DFT results

Sr2GaNbO6 (I4/m), Ti on Nb's site, in the growth that favours it most by r²SCAN with HSE06 band edges → ΔEf(q = 0) with the Fermi energy at the VBM 1.34 eV, ΔEf(q = -1) with the Fermi energy at the VBM 2.24 eV
tungsten trioxide (WO3) (P21/c), silicon-for-tungsten substitution (Si_W), at the defect's most favorable μ limit by r²SCAN with HSE06 band edges → ΔEf(q = +1) with the Fermi energy at the VBM 2.75 eV, ΔEf(q = -2) with the Fermi energy at the VBM 7.01 eV
LaMnIrGe2 (I-4m2) by r²SCAN + SOC → m_orb(Mn) for M ∥ b 0.045 μB, m_orb(Ir) for M ∥ b 0.008 μB, Mn orbital magnetic moment (spin quantization axis along [1 0 −0.01]) 0.053 μB, Ir orbital magnetic moment (spin quantization axis along [1 0 −0.01]) 0.006 μB
CaIrZnIn (C2/m) by r²SCAN → magnitude of the Ir quadrupole coupling constant 106 MHz, highest ν_NQR(Ir) 54.0 MHz
P63/mmc TiSe(10-10)/P43212 SiO2(001) interface by r²SCAN+rVV10 (remark: this method failed a lab check: work of separation) → separation work 1.23 J m-2
VMo2NiP4 (P-3m1) by r²SCAN → Weiss temperature -155 K
Pd6AuSn (P4/mmm), 197Au Mössbauer spectrum by r²SCAN → quadrupole splitting ΔEQ of Au 0.25 mm/s, EFG tensor eigenvalue Vzz for Au 2.40 ×10²¹ V/m², ηQ(Au) 0.00
LaPtAuIn2 (P4/nmm) by r²SCAN → EFG tensor eigenvalue Vzz for Au -5.50 ×10²¹ V/m², ηQ(Au) 0.00, magnitude of the Au quadrupole coupling constant 72.8 MHz, highest ν_NQR(Au) 36.4 MHz
AuIn (Pnma), 197Au Mössbauer spectrum by r²SCAN → quadrupole splitting ΔEQ of Au -0.90 mm/s, EFG tensor eigenvalue Vzz for Au -7.88 ×10²¹ V/m², ηQ(Au) 0.71
CaAuScSe3 (P21/m), p-type carriers by HSE06 + SOC → thermoelectric power (TEP) at 600 K with doping of 1e+21 per cubic centimetre 4 μV K⁻¹
PtAl6Si2 (P-62m) by r²SCAN → EFG tensor eigenvalue Vzz for Pt 7.78 ×10²¹ V/m², ηQ(Pt) 0.00
lanthanum orthoantimonate (LaSbO4) (P21/c), tungsten-for-antimony substitution (W_Sb) by r²SCAN with HSE06 band edges (remark: further charges may be stable) → trap level Et − Ev (+/-) 3.96 eV, trap depth Ec − Et (+/-) 1.00 eV
ZnInAsSe (R3m) by r²SCAN+rVV10 → rms thermal displacement of Zn atoms parallel to c at 298 K 0.118 Å, rms displacement of Zn perpendicular to c at 298 K 0.126 Å, rms thermal displacement of In atoms parallel to c at 298 K 0.120 Å, rms displacement of In perpendicular to c at 298 K 0.117 Å, rms thermal displacement of As atoms parallel to c at 298 K 0.108 Å, rms displacement of As perpendicular to c at 298 K 0.112 Å
scheelite-type YVO4 (I41/a), Tm on Y's site, in the growth that favours it most by r²SCAN with HSE06 band edges → E_form (EF at midgap) 0.25 eV
K8Br4Cl3 (C2/m) by r²SCAN+rVV10 → 3p orbital population per K atom (occupied states) 5.9, potassium 3p band centre (filled states only, valence band top at zero) -15.57 eV, 4p orbital population per Br atom (occupied states) 5.8, bromine 4p band centre (filled states only, valence band top at zero) -4.69 eV, 3p orbital population per Cl atom (occupied states) 5.8, chlorine 3p band centre (filled states only, valence band top at zero) -4.96 eV
HgRh2Se4 (Fd-3m), rhodium-on-mercury antisite (Rh_Hg) by HSE06 → trap level Et − Ev (0/-) 0.84 eV, trap depth Ec − Et (0/-) 0.11 eV